Simulation summary

r2SCAN gives AgLi3Si2O6 (P2_1) a direction-averaged hole mass mh (harmonic mean) of 3.071 mₑ.
HISS predicts that SrGe4O9 (C2) has a lowest q = 0 optical phonon frequency ν_opt (minus sign if imaginary) of 69.56 cm-1.